Calculated properties

Compound, System, Theory, Remark, Standard electrode potential vs SHE [V]
aqueous half-reaction [CuO(H2O)4]⁺ + H2O + H⁺ + e⁻ ⇌ [Cu(OH)(H2O)5]⁺, -, ωB97M-V/SMD//B3LYP-D4 with no outer waters, this method missed its lab check; the method's mean absolute error on like measurements is 0.49 V, 2.40
the aqueous half-reaction [Mn(NH3)3(H2O)3]³⁺ + e⁻ ⇌ [Mn(NH3)3(H2O)3]²⁺, -, PBE0-D3(BJ)/SMD//B3LYP-D4 with no outer waters and a literature proton hydration energy, the same calculation in ωB97M-V/SMD missed its lab check; the method's mean absolute error on like measurements is 0.38 V, 1.30
aqueous half-reaction [Ru(NO3)(H2O)5]²⁺ + e⁻ ⇌ [Ru(NO3)(H2O)5]⁺, "ligand, in any protonation state: nitrate", LC-ωPBE-D3(BJ)/SMD//B3LYP-D4 with no outer waters and a literature proton hydration energy, the same calculation in ωB97M-V/SMD missed its lab check; the method's mean absolute error on like measurements is 0.44 V, 0.70
aqueous half-reaction [VOCl(OH)(H2O)2] + e⁻ ⇌ [VCl(OH)3(H2O)]⁻, -, ωB97M-V/C-PCM//B3LYP-D4 with no outer waters and a literature proton hydration energy, the same calculation in ωB97M-V/SMD missed its lab check, 0.28
aqueous half-reaction [SeO4]²⁻ + 2 H⁺ + 2 e⁻ ⇌ [SeO3]²⁻ + H2O, -, LC-ωPBE-D3(BJ)/SMD//B3LYP-D4 with no outer waters, the same calculation in ωB97M-V/SMD missed its lab check; the method's mean absolute error on like measurements is 0.44 V, 0.55
aqueous half-reaction [VOCl(OH)(H2O)2] + H2O + H⁺ + e⁻ ⇌ [VCl(OH)2(H2O)3], -, ωB97M-V/SMD//B3LYP-D4 with no outer waters, this method missed its lab check; the method's mean absolute error on like measurements is 0.49 V, 0.50
aqueous half-reaction [MoOF3(OH)(H2O)] + e⁻ ⇌ [MoOF3(OH)(H2O)]⁻, -, r2SCAN-D4/SMD//B3LYP-D4 with 12 explicit outer waters, the method's mean absolute error on like measurements is 0.30 V; a species often fell apart among outer waters, 0.34
aqueous half-reaction [CuBr(H2O)4]⁺ + e⁻ ⇌ [CuBr(H2O)3] + H2O, -, r2SCAN-D4/SMD//B3LYP-D4 with no outer waters and a literature proton hydration energy, the same calculation in ωB97M-V/SMD missed its lab check; the method's mean absolute error on like measurements is 0.26 V, 0.33
aqueous half-reaction [Pt(OH)6]²⁻ + 2 H⁺ + 2 e⁻ ⇌ [Pt(OH)4]²⁻ + 2 H2O, -, PBE0-D3(BJ)/SMD//B3LYP-D4 with no outer waters, the same calculation in ωB97M-V/SMD missed its lab check; the method's mean absolute error on like measurements is 0.38 V, 0.80
half-reaction [Pt(OH)5(H2O)]⁻(aq) + 2 H⁺(aq) + 2 e⁻ → [Pt(OH)3(H2O)]⁻(aq) + 2 H2O, -, DLPNO-CCSD(T)/CBS//B3LYP-D4 plus ωB97M-V/SMD solvation with no outer waters, the same calculation in ωB97M-V/SMD missed its lab check; the method's mean absolute error on like measurements is 0.29 V, 0.91
aqueous half-reaction [VO(H2O)5]²⁺ + H⁺ + e⁻ ⇌ [V(OH)(H2O)5]²⁺, -, PBE0-D3(BJ)/SMD//B3LYP-D4 with 12 explicit outer waters, the method's mean absolute error on like measurements is 0.19 V; a structure keeps a stray imaginary mode, 0.59
aqueous half-reaction [Ir(OH)2(H2O)4]²⁺ + e⁻ ⇌ [Ir(OH)2(H2O)4]⁺, -, ωB97M-V/SMD//B3LYP-D4 with 12 explicit outer waters, the method's mean absolute error on like measurements is 0.19 V, 1.07
aqueous half-reaction [MoO2F3(OH)]²⁻ + H⁺ + e⁻ ⇌ [MoOF3(OH)2]²⁻, -, ωB97M-V/SMD//B3LYP-D4 with no outer waters, this method missed its lab check; the method's mean absolute error on like measurements is 0.49 V, 0.30
aqueous half-reaction [FeCl4]⁻ + e⁻ ⇌ [FeCl4]²⁻, -, r2SCAN-D4/SMD//B3LYP-D4 with no outer waters and a literature proton hydration energy, the same calculation in ωB97M-V/SMD missed its lab check; the method's mean absolute error on like measurements is 0.26 V, -0.29
aqueous half-reaction [Co(OH)(H2O)5]²⁺ + e⁻ ⇌ [Co(OH)(H2O)5]⁺, -, r2SCAN-D4/SMD//B3LYP-D4 with 12 explicit outer waters, the method's mean absolute error on like measurements is 0.30 V, 0.79
half-reaction [Ir(OH)3(H2O)3]⁺(aq) + e⁻ → [Ir(OH)3(H2O)3](aq), -, ωB97M-V/C-PCM//B3LYP-D4 with no outer waters and a literature proton hydration energy, the same calculation in ωB97M-V/SMD missed its lab check, 0.94